Calculated properties

When a free-standing (-111) film of 6 cation layers cut from monoclinic (P21/c) HfO2 (bare, doped with 1 La for Hf and 1 interstitial H per 44 Å² cell, dopants in the second cation layer) is calculated with r2SCAN on r2SCAN+rVV10 geometries (remark: the same calculation in r2SCAN+rVV10 missed its lab check), the E_seg(La) relative to mid-slab sites (negative if the segregated site is preferred) is -0.098 eV per La.